{"compound": "2H-SiC", "space_group": "P63mc, hexagonal", "method": "rev-vdW-DF2", "remark": "doubtful: it includes the strain energy of another functional's geometry", "energy relative to the R3m phase [meV/atom]": 4.76}